Simulation summary

Q: What does PET-OMAD-S (machine-learned potential) give for Zn$_4$Te$_2$SSe (Amm2, #38)?
A: The V/N is 24.2 Å3/atom.

Q: What does DFT-PBE give for the (001) face of HfTa$_2$C$_3$ (Immm, #71) (9.6 Å film)?
A: The work function φ is 4.29 eV.